DFT results

| Compound | Symmetry | System | Method | Remark | Ionization potential [eV] |
|---|---|---|---|---|---|
| germanium diiodide | R-3m | sheet, number of layers: 3 | rev-vdW-DF2 | - | 6.0 |
| Al2TeSe | - | sheet | r²SCAN | doubtful | 5.6 |
| zirconium tin sulfide (ZrSn2S6) | C2/m | sheet, number of layers: 2 | rev-vdW-DF2 | - | 6.8 |
| magnesium zinc telluride (MgZnTe2) | Pmn2_1 | (100) surface plane, 4.5 Å thin film | PW91 | - | 5.8 |